When solid Sr(C13H25N2)2 (C13H25N2 has SMILES CC(=CC(C)=NC(C)(C)C)[N-]C(C)(C)C) (molecular crystal, SG P21/c, 4 f.u./primitive cell) is calculated with r2SCAN+rVV10//rev-vdW-DF2 (remark: the same calculation in rev-vdW-DF2 missed its lab check on differences between like compounds), the static sublimation energy (no vibrations) is 154.1 kJ/mol and the sublimation enthalpy at 298 K (estimated as the static energy minus 2RT) is 149.2 kJ/mol.
When a germanium vacancy next to substitutional hafnium on the germanium site in alpha-quartz GeO₂ (charge -1, spin 1/2, about C1 symmetry, nucleus: Ge with 4 O at 1.70 to 1.78 Å, 4.01 Å from the atom with the most spin) is calculated with r2SCAN on HSE06 geometries (remark: the isotropic part lacks core polarization), the isotropic ⁷³Ge hyperfine coupling a is -0.72 MHz and the axial ⁷³Ge hyperfine coupling b (A∥ = a + 2b) is -0.20 MHz.
When substitutional niobium on the zirconium site next to substitutional lanthanum on the zirconium site in monoclinic ZrO₂ (q = -1, S = 1/2, approximately C1 symmetry) is calculated with PBEsol on HSE06 geometries, the net spin on all the La atoms is 0.00 electrons, the net spin on all the Nb atoms is 0.63 electrons, the net spin on all the O atoms is 0.24 electrons and the net spin on all the Zr atoms is 0.13 electrons.
We ran ωB97X-D3(BJ) on the transition state of the gas-phase ligand exchange Ir(hfac)(CO)2 + Si2H6 → IrH(CO)2 + CF3C(O)CHC(CF3)OSiH2SiH3 (singlet path, step 1 of 2; hfac: hexafluoroacetylacetonate) and found that its Si-O distance (bond that the reaction forms) is 3.20 Å and its Si-O Mayer bond order (bond that the reaction forms) is 0.00.
We ran HSE06 on a lattice vacancy next to a substitutional antimony impurity in Ge (ground-state structure at each charge state q) (remark: the spin is unsure) and found that its relaxation volume (charge -1, Fermi level at the valence band top) is -8.9 Å³, its relaxation volume (charge -1, Fermi level at the conduction band bottom) is -17.0 Å³, its slope of the formation energy with tensile biaxial strain in the (001) plane (charge -1, Fermi level at the valence band top) is 53 meV/%, its slope of the formation energy with tensile strain under uniaxial stress along [110] (charge -1, Fermi level at the valence band top, minimum over orientations) is 2 meV/% and its slope of the formation energy with tensile strain under uniaxial stress along [110] (charge -1, Fermi level at the valence band top, maximum over orientations) is 50 meV/%.
When an Al atom (bonded to 4 O at 1.76 to 1.82 Å; 2.7 Å from the defect's centre; 3.1 Å into the amorphous Al2O3 from the interface) at an O vacancy (charge +2; 4.2 Å into the amorphous Al2O3 from the interface) in a stack of a-ZrO₂/a-Al₂O₃ stack is calculated with PBEsol ΔSCF on HSE06 geometries (remark: atoms' shifts narrowly missed their lab check; one small model of the interface; includes a wider rearrangement of the stack; the frozen core made Al's shifts 12% off in test molecules), the core-level Al 2p binding-energy shift (relative to the same atom without the defect) is 0.56 eV, the initial-state part of the Al 2p shift (relative to the same atom without the defect) is 0.53 eV and the final-state (screening) part of the Al 2p shift (relative to the same atom without the defect) is 0.03 eV.
We ran r2SCAN+rVV10 on a single Al adatom at an A step (with a square microfacet), with Ti in every second site of its edge, of Al(111) (remark: this method missed its lab check on metal adatoms; the slab's magnetism may be an artefact; the added element's arrangement is assumed) and found that its adsorption energy at the step's foot, from the free atom (negative if bound) is -3.775 eV.
We ran HSE06 on substitutional germanium on the gallium site next to substitutional iron on the gallium site in monoclinic Ga₂O₃ (ground-state structure at each charge state q) (remark: the pair may not be bound; the supercell may bias an open shell's anisotropy; not checked against measurements) and found that its transition level above the valence band top at a hydrostatic volume change of -1.5% (+2/+1) is 0.408 eV, its transition level above the valence band top at a hydrostatic volume change of +1.5% (+2/+1) is 0.329 eV, its transition level above the valence band top at -2% biaxial strain in the (001) plane (+2/+1) is 0.474 eV, its transition level above the valence band top at +2% biaxial strain in the (001) plane (+2/+1) is 0.178 eV, its transition level above the valence band top at -1% strain under uniaxial stress along [100] (+2/+1) is 0.410 eV and its transition level above the valence band top at +1% strain under uniaxial stress along [100] (+2/+1) is 0.325 eV.